Simulation summary

Formula; System; Method; Remark; Result
scission of surface-bound SiI₃CH₃ into surface-bound CH₃ and SiI₃ on the Si/Ti termination of Ti₅Si₃(0001); -; r2SCAN+rVV10//rev-vdW-DF2; "not checked against measurements; run without spin, with rev-vdW-DF2's change with spin added; the program warned about an electronic state"; reaction energy with each species adsorbed separately -2.62 eV
the reaction CH3CH2OH* → CH2CH2OH* + H* on Rh(111) precovered with 1.9 (MeCp) per nm²; 1.57 nm² cell; optB88-vdW//rev-vdW-DF2; not checked against measurements; reaction energy with each species adsorbed separately 0.10 eV
NH₃* dissociation to NH₂* + H* at the (100) surface of iridium; -; rev-vdW-DF2; not checked against measurements; reaction energy with each species adsorbed separately -0.35 eV
glassy InGaZnO₄; reaction In-O + H2S → In-SH + H-O of one molecule with one In-O bond, at one 2.23 Å bond picked for a low transition state, with the attacked In bonded to 6 O, and the leaving O to 1 Ga, 2 Zn and 1 In at angles of 95°, 123° and 126° to the bond; r2SCAN on r2SCAN+rVV10 geometries; "the same calculation in r2SCAN+rVV10 missed its lab check on reaction energies; a learned potential made the glass; other bonds change too; the search is unsure in glasses with a metal; the molecule falls apart with no barrier"; ΔrE relative to the infinitely separated molecule and glass, negative if exoergic 0.35 eV
α-cristobalite SiO₂(101) surface with 4.9 single silanol groups/nm²; "reaction O-Zr(NEtMe)3* → O-ZrH(NEtMe)2* + MeN=CHMe (β-hydride elimination; following O-H* + Zr(NEtMe)4 → O-Zr(NEtMe)3* + HNEtMe; the grafted Zr is bonded to one O and one OH of the surface), periodic cell with a 1.63 nm² cross section"; r2SCAN+rVV10; not checked against measurements; "energy of the separated products relative to the initial state 2.38 eV; energy of reaction to the separated products at the best site found 2.12 eV; reaction energy to the bound products, pre-desorption 1.29 eV; E_des of the gas-phase product 1.09 eV"
amorphous SiBCN with 8 at.% H (Si₂₈B₂₄N₅₄C₈H₁₀ model); reaction B-C + HBr → B-Br + H-C of one molecule with one B-C bond, single representative site, B-C length 1.57 Å, attacked B coordination 2 N + 1 C, leaving C coordination 2 B + 2 Si, angles at C of 108, 113 and 114 deg to the bond; r2SCAN+rVV10; "this method missed its lab check on reaction energies; the glass is a bond-switching model; this glass's gap and easiest reactions may be those of defects"; ΔrE relative to the infinitely separated molecule and glass, negative if exoergic 1.67 eV
reaction Ru(acac)2(CO)2* + O* → Ru(acac)2(CO)* + CO2* on Ru(10-15); acac: acetylacetonate; RPBE//rev-vdW-DF2; this method puts whole depositions too far uphill; reaction energy with each species adsorbed separately -0.68 eV
hydroxylated bixbyite Y2O3(111), with 3.1 bridging OH per nm²; reaction OH* + MeOH → OMe* + H2O (surface group's replacement), 1.94 nm² cell; HSE06-D3(BJ)//r2SCAN+rVV10; "not checked against measurements; the product isn't quite the equation's"; "E(separated products) − E(separated reactants) -0.07 eV; energy change on going from infinitely separated reactants to surface-bound products, before any desorb -1.13 eV; E_des of the gas-phase product 1.06 eV"
dissociation of adsorbed SiH₂Cl₂ into adsorbed SiHCl₂ and H on the Si-terminated C54-TiSi₂(111) surface precovered with 4.4 CH₃CH(CH₃)O/nm²; simulation cell of 1.36 nm² in the surface plane; r2SCAN+rVV10//rev-vdW-DF2; "not checked against measurements; the surface itself rearranges; the layer rearranges into a lower form than its reference; an adsorbed state may be short-lived; the layer rearranges into a higher form than its reference, and a lower one may exist; the layer has a lower arrangement that the search missed; the search may have missed a lower arrangement of the layer"; reaction energy with each species adsorbed separately 0.45 eV
BH₃(ad) → BH₂(ad) + H(ad) on Cp/Mo(110) (Cp precoverage 2.3 × 10¹⁴ cm⁻²); simulation cell of 1.75 nm² in the surface plane; rev-vdW-DF2; not checked against measurements; reaction energy with each species adsorbed separately -0.05 eV
dimer-reconstructed Si(100)-(2×1) surface with each dimer atom capped by one H; etch step F2(g) → 2 F (together on a further Si), with the surface's Si-Si and Si-H parted, and Si-H formed (the first reaction of F2 near the Si-Si dimer bond of (*Si)2(*SiH)SiF), lateral cell area of 1.18 nm²; r2SCAN+rVV10; "not checked against measurements; other bonds change too"; energy of the product relative to the separated reactants -7.51 eV
the reaction Al(C2H5)* + H* → Al* + C2H6* on Al-terminated NiAl(100); -; optB88-vdW//rev-vdW-DF2; this method puts whole depositions too far uphill; reaction energy with each species adsorbed separately 0.41 eV
SiH₄* dissociation into SiH₃* and H* on the Si-terminated (112) surface of tetragonal WSi₂ with 18.5 preadsorbed W atoms per nm²; simulation cell of 1.24 nm² in the surface plane; optB88-vdW//rev-vdW-DF2; "not checked against measurements; an adsorbed state may be short-lived; it may split as it lands; the layer is metastable"; reaction energy with each species adsorbed separately -1.02 eV
reaction HfCp2Cl* → HfCpCl* + (Cp)* on Si-terminated HfSi(210) (axes b < c < a); -; RPBE//rev-vdW-DF2; this method puts whole depositions too far uphill; reaction energy with each species adsorbed separately -0.75 eV
reaction Al(C2H5)(Cp)* → Al(C2H5)* + (Cp)* on Al/Sc-terminated Al3Sc(111); -; RPBE//rev-vdW-DF2; this method puts whole depositions too far uphill; reaction energy with each species adsorbed separately -0.96 eV
hydroxylated anatase TiO2(001), with 4.7 terminal OH per nm²; "reaction O-H* + O-TiF3* → (O)2TiF2* + HF (later ligand exchange; following O-H* + TiF4 → O-TiF3* + HF; the grafted Ti is bonded to one O and one OH of the surface), 1.28 nm² cell"; HSE06-D3(BJ)//r2SCAN+rVV10; not checked against measurements; "reaction energy including product desorption 0.72 eV; reaction energy ΔE before by-product desorption, products adsorbed 0.42 eV; desorption energy of the gas-phase product 0.29 eV"
β-Si3N4(0001) with 6.0 NH2 and 6.0 NH per nm²; "reaction N-SiH2(NHtBu)* + H → N-SiH2* + tBuNH2 (ligand's removal by a hydrogen atom; following N-H* + SiH2(NHtBu)2 → N-SiH2(NHtBu)* + tBuNH2; the grafted Si is bonded to one NH of the surface), 1.50 nm² cell"; HSE06-D3(BJ)//r2SCAN+rVV10 with a CCSD(T) cluster correction; not checked against measurements; E(separated products) − E(separated reactants) 0.00 eV
reaction Al(MeCp)Cl2* → Al(MeCp)Cl* + Cl* on Al-terminated D023-ZrAl3(110); -; r2SCAN+rVV10//rev-vdW-DF2; this method puts whole depositions too far uphill; reaction energy with each species adsorbed separately 0.00 eV
the reaction AlI2* → AlI* + I* on Al/Cu-terminated θ-CuAl2(101); -; r2SCAN+rVV10//rev-vdW-DF2; this method puts whole depositions too far uphill; reaction energy with each species adsorbed separately -0.34 eV
SiH₂I₂* → SiH₂I* + I* step on Si-terminated CoSi₂(111) at a 1,4-diisopropyl-1,4-diazabutadiene (iPr-dad) precoverage of 0.7 nm⁻²; 1.49 nm² cell, iPr-dad: 1,4-diisopropyl-1,4-diazabutadiene; rev-vdW-DF2; not checked against measurements; reaction energy with each species adsorbed separately -1.48 eV
clean bixbyite In₂O₃(111); ligand transfer O* + MoF6 → O-MoF5* + F*, which hands F to a top In atom (originally bonded to 5 O), lateral cell area of 1.78 nm²; RPBE//r2SCAN+rVV10; "not checked against measurements; the ligand ends on another atom"; energy of the product relative to the separated reactants -0.69 eV
dissociation of adsorbed Si₃H₈ into adsorbed SiH₃SiH₂SiH₂ and H on PF₃-precovered Co/Si-terminated CoSi(100) (4.3 PF₃/nm²); simulation cell of 1.17 nm² in the surface plane; RPBE//rev-vdW-DF2; "not checked against measurements; an adsorbed state may be short-lived"; reaction energy with each species adsorbed separately 0.15 eV
Si₃H₈* → SiH₃SiHSiH₃* + H* on the Si-terminated Mo₃Si(110) surface with 3.7 N(CH₃)₂/nm² preadsorbed; simulation cell of 1.35 nm² in the surface plane; RPBE//rev-vdW-DF2; "not checked against measurements; the layer rearranges into a higher form than its reference, and a lower one may exist; an adsorbate has partly split; the search may have missed a lower arrangement of the layer"; reaction energy with each species adsorbed separately -0.42 eV
dissociation of Al(Me-amd)(CH₃)₂* into Al(CH₃)₂* and Me-amd* on Ni₂Al₃(101̄1) with Al termination; Me-amd: N,N'-dimethylacetamidinate; r2SCAN+rVV10//rev-vdW-DF2; this method puts whole depositions too far uphill; reaction energy with each species adsorbed separately -0.14 eV